Simulation summary

- AuNb2Se6 (space group C2/m): r2SCAN+rVV10 V/N 22.6 Å^3/atom
- Ag16Zn8Sn7MoTe8S24 (space group Cm): r2SCAN+rVV10 (remark: the magnetic order is undecided) magnetic moment 0.03 μ_B/atom
- Cu2InAlSe3S (space group P1): r²SCAN mass density 5.04 g/cc, energy relative to the most stable decomposition products 25 meV atom⁻¹, cohesive energy per atom 3.73 eV/atom
- hexagonal K3Bi (space group P6_3/mmc), (10-10) face: r2SCAN+rVV10 (remark: may be polar) γ_surf 0.42 J m⁻²
- AlTaO4 (space group P2/c): HSE06 calculated electronic band gap 5.36 eV
- Ba6AgIn3 (space group P2_1/m): r2SCAN+rVV10 particle elongation (Gibbs–Wulff construction) 1.04, equilibrium crystal shape (ECS) flatness 1.045, fractional area of the dominant set of symmetry-equivalent faces on the Wulff polyhedron 18 %, Wulff-averaged surface energy 0.55 J m⁻², formation energy of a 5-nanometer particle -0.228 eV/atom, sphericity of the equilibrium crystal shape 0.96
- Fe11Rh5 (space group P4/mmm), (201) face: r²SCAN γ_surf 2.55 J m⁻²
- KCuZrS3 (space group Cmcm), (001) surface: r2SCAN+rVV10 γ_surf 0.68 J m⁻²
- beta-ZrSi (space group Cmcm), (111) surface: RPBE E_ad of H using RPBE -0.20 eV, E_ad of Cl using RPBE -1.39 eV, ΔE_H* − ΔE_Cl* (RPBE) 1.20 eV
- GaAlN2 (space group Pna21): the study of doping limits (r2SCAN, against HSE06's band edges) VBM-referenced Fermi energy at the hole-doping limit 0.27 eV, n-type pinning energy below the CBM -0.43 eV
- V20FeSi4C7 (space group Cmm2), (100) face: r²SCAN γ_surf 2.84 J m⁻²
- La7Mo7O30 (space group R-3): r2SCAN+rVV10 (remark: the magnetic order is undecided) maximum local magnetic moment 1.10 μ_B, magnetisation μ_0M 0.06 T, lowest energy among non-FM spin configurations, referenced to FM 2 meV per magnetic atom
- MgHgSi2P4 (space group I-4), interstitial Li: the study of a defect (r2SCAN, against HSE06's band edges) defect formation enthalpy at mid-gap E_F under the growth conditions most favourable to the defect 0.82 eV, interstitial E_f at E_F = E_g/2 (elemental chemical potential) -0.55 eV
- FeSi4P4 (space group P1): r²SCAN mass density 3.39 g/cc, energy relative to the most stable decomposition products -24 meV atom⁻¹, cohesive energy per atom 4.36 eV/atom
- NiIrO4 (space group Cmmm): r2SCANh (remark: the magnetic order is undecided) magnetic moment 0.00 μ_B/atom
- Ba8MnZr7O24 (space group Pm-3m): r2SCAN0 mass density 6.32 g/cc, energy relative to the most stable decomposition products 22 meV atom⁻¹